Simulation summary

TiS₂ (titanium disulfide) (P3̄m1, #164) by optB88-vdW → lowest zone-centre optic mode frequency (negative when imaginary) 120.8 cm-1
ScZn₂Ge (P4/mmm, #123) by SevenNet-0 (machine-learned potential) → lowest zone-centre optic mode frequency (negative when imaginary) 49.47 cm-1
BaZrPb₂Se₇ (Imma, #74) by SevenNet-l3i5 (machine-learned potential) → lowest zone-centre optic mode frequency (negative when imaginary) -77.11 cm-1
NaCdSb (Pnma), +1.6% biaxial strain in the (001) plane by MACE-MPA-0 (machine-learned potential) → lowest zone-centre optic mode frequency (negative when imaginary) 36.52 cm-1
fluorite-type cobalt disilicide by PBE → lowest zone-centre optic mode frequency (negative when imaginary) 324.1 cm-1
Be₂C (beryllium carbide) (Fm3̄m, #225), +3% uniaxial strain along [110], other dimensions held by PBEsol → lowest zone-centre optic mode frequency (negative when imaginary) 560.7 cm-1, average high-frequency dielectric constant 7.103, long-wavelength index of refraction (isotropic average) 2.665; vs experimental value: unstrained Be2C (Fm-3m): refractive index = 2.635
CdZnSeTe (R3m, #160) by PBEsol → lowest zone-centre optic mode frequency (negative when imaginary) 38.03 cm-1
RbO3Cl (R3m), on the lattice of RbO3Br by PBE → lowest zone-centre optic mode frequency (negative when imaginary) 57.60 cm-1, average high-frequency dielectric constant 2.287, long-wavelength index of refraction (isotropic average) 1.512, ne − no -0.117; vs experimental value: unstrained RbO3Cl (R3m): refractive index = 1.484 (at 589 nm, along c)